First-principles data

Boltzmann equation in PET-MAD, on a structure that the potential relaxed and DFT didn't gives Nb4HfBa6O18 (R-3m) (temperature: 600) a direction-averaged lattice thermal conductivity at 600 K from the phonon BTE with a machine-learning interatomic potential of 1.77 W/mK, a κL along the highest-κL direction (BTE, MLIP, 600 K) of 1.88 W/mK, a Boltzmann-transport lattice thermal conductivity κl along the poorest-conducting direction at 600 K from a machine-learned force field of 1.56 W/mK, a max-to-min anisotropy ratio of the phonon thermal conductivity at 600 K from BTE calculations with a machine-learned force field of 1.21, a Tr(κL)/3 of the isotope-pure crystal at 600 K from the phonon Boltzmann equation with an ML interatomic potential of 1.80 W/mK and a MLIP-BTE average phonon linewidth normalized by frequency at 600 K of 5.40 %. Boltzmann equation in PET-OMat, on a structure that the potential relaxed and DFT didn't predicts that uvarovite (Cr2Ca3Si3O12) (temperature: 600) (remark: without scattering by spins) has a direction-averaged lattice thermal conductivity at 600 K from the phonon BTE with a machine-learning interatomic potential of 4.17 W/mK, a κL along the highest-κL direction (BTE, MLIP, 600 K) of 4.17 W/mK, a Boltzmann-transport lattice thermal conductivity κl along the poorest-conducting direction at 600 K from a machine-learned force field of 4.17 W/mK, a max-to-min anisotropy ratio of the phonon thermal conductivity at 600 K from BTE calculations with a machine-learned force field of 1.00, a Tr(κL)/3 of the isotope-pure crystal at 600 K from the phonon Boltzmann equation with an ML interatomic potential of 4.18 W/mK and an a-axis lattice thermal conductivity at 600 K (BTE, machine-learned potential) of 4.17 W/mK.